Simulation summary

Q: What does PW91 give for ordered Na0.75Li0.25Br (space group Pm-3m) (remark: doubtful: it includes the strain energy of another functional's geometry)?
A: The energy relative to the composition-weighted average of NaBr and LiBr in their Fm-3m forms is 20.03 meV per atom.